Si(100)-(2×1)-H phase with all dimers doubly occupied as H–Si–Si–H, band of the bend of CH bonded to two C and Hf (mixed with the C-C stretch of CH bonded to two C and Hf; the 2nd highest in wavenumber of 6 such; 3 modes per cell) at the reacting site after the step Si-H* + Hf(MeCp)2Me(OMe) → Si-Hf(MeCp)2(OMe)* + CH4, cell area 1.2 nm²
functional: PBEsol
remark: not checked against measurements; the product may have lower forms
infrared intensity per cell for polarization perpendicular to the surface: 0.5 km/mol

bare Mo(110), band of the bend of CH bonded to two C and three Mo (mixed with the C-C stretch of C bonded to three C and Mo; the 4th highest in wavenumber of 4 such; one mode per cell) at the reacting site after the step Pt(MeCp)Me3 → Pt(MeCp)Me2* + Me*, 1.1 nm² cell
functional: PBEsol
remark: not checked against measurements; other bonds also changed, which the equation doesn't show; the product may have lower forms
infrared intensity per cell for polarization perpendicular to the surface: 0.2 km/mol

α-cristobalite SiO2(101) with 4.9 single silanols per nm², band of the symmetric N-C stretch of CH3 bonded to N (mixed with the rock of CH3 bonded to N; 3 modes per cell) at the reacting site after the step B-O-H* + Hf(NMe2)4 → B-O-Hf(NMe2)3* + HNMe2 (earlier: BCl3 binds at O-H and loses Cl as HCl, then H2O replaces the grafted group's Cl with OH, releasing HCl (twice)), 1.6 nm² cell
functional: rev-vdW-DF2
remark: not checked against measurements; the product may have lower forms
infrared intensity per cell for polarization perpendicular to the surface: 17 km/mol

GaAs(110), with one OH on each top Ga and one H on each top As, band of the Ga-O stretch of O bonded to Ga and Si (mixed with the Si-O stretch of O bonded to Ga and Si; one mode per cell) at the reacting site after the step O-H* + SiMe3(NMe2) → O-SiMe3* + HNMe2, 1.4 nm² cell
functional: r2SCAN+rVV10
remark: not checked against measurements; the product may have lower forms
infrared intensity per cell for polarization perpendicular to the surface: 0.3 km/mol